Crystal  Case  Theory  Remark  Result
bare Pt(111) slab  one impact of a neutral 6.8 eV Xe atom, incidence angle 30° from the surface normal, impact parameters 0.97 and 1.60 Å to two top-layer Pt atoms, slab at 0 K, depth measured from the topmost host atom, positive inward  r2SCAN molecular dynamics  one trajectory, not a mean  depth of the impinging particle after 1.3 fs of simulation time -4.19 Å; depth of the impinging particle after 24 fs of simulation time -3.56 Å; depth of the impinging particle after 44.4 fs of simulation time -3.00 Å; depth of the impinging particle after 65.1 fs of simulation time -2.44 Å; depth of the impinging particle after 88.9 fs of simulation time -1.95 Å; depth of the impinging particle after 94 fs of simulation time -1.91 Å
bare W(110) slab  one impact of a neutral 25 eV Ar atom, 0° off normal, aimed 0.1 Å from the center of the most open top-layer hollow, initial line of flight 1.57 and 1.73 Å from two top W atoms, T_sub = 0 K, depth w.r.t. the uppermost host atom (+ below, − above)  r2SCAN molecular dynamics  one trajectory, not a mean  depth of the impinging particle after 1.2 fs of simulation time -3.97 Å; depth of the impinging particle after 7.1 fs of simulation time -3.32 Å; depth of the impinging particle after 13 fs of simulation time -2.67 Å; depth of the impinging particle after 19.1 fs of simulation time -2.02 Å; depth of the impinging particle after 25.4 fs of simulation time -1.38 Å; depth of the impinging particle after 33 fs of simulation time -0.75 Å
amorphous SiO2 with 1.4 free OH groups per nm²  one impact of a neutral 25 eV Ar atom, incident along the normal, aimed at a point 0.1 Å from the middle of the widest gap between the top atoms, on a line that passes 0.78 Å from O 3.4 Å below the top and 1.48 Å from Si 3.7 Å below the top, slab at 0 K, depths below the host's highest atom, negative above it  r2SCAN molecular dynamics  one trajectory, not a mean; a learned potential made the glass  depth of the impinging particle after 1.2 fs of simulation time -0.57 Å; depth of the impinging particle after 7.1 fs of simulation time 0.08 Å; depth of the impinging particle after 13 fs of simulation time 0.72 Å; depth of the impinging particle after 19.1 fs of simulation time 1.37 Å; depth of the impinging particle after 25.6 fs of simulation time 2.01 Å; depth of the impinging particle after 27.1 fs of simulation time 2.13 Å